Computed values

With r²SCAN, we obtain for Li2CoSn5 (space group I212121, no. 24) a magnetic moment per atom of 0.00 μB/atom.

Calculations on MnFe2O4 (space group P3m1, no. 156) with the RPA on the spins' coupling (on r²SCAN+U's orbitals) yield a RPA energy gain of ferromagnetic over antiparallel alignment of -299 meV per magnetic atom.

With r²SCAN, we obtain for TaPt (space group Pmma, no. 51) a mass density of 19.24 g/cc, a signed distance to the hull of all other phases (positive above) of 22 meV atom⁻¹, an energy of cohesion of 7.49 eV per atom and a density of states at the Fermi energy of 0.46 per eV per atom.

Calculations on Mn7SF12 (space group P1, no. 1) with r²SCAN+U+rVV10 yield a bulk elastic modulus of 40 GPa.

With r²SCAN, we obtain for TiPd3Si3 (space group Immm, no. 71) a volume per atom of 14.6 A^3/atom.

With r²SCAN+U, we obtain for CuFeHf2O6 (space group R3, no. 146) a volume per atom of 11.7 A^3/atom.

With r²SCAN, we obtain for InTaO2 (space group P63/mmc, no. 194) a volume per atom of 14.1 A^3/atom.

Calculations on the B3AsP2 (010) surface (space group Imm2, no. 44) with r²SCAN+rVV10 yield an E_surf of 2.10 J m⁻².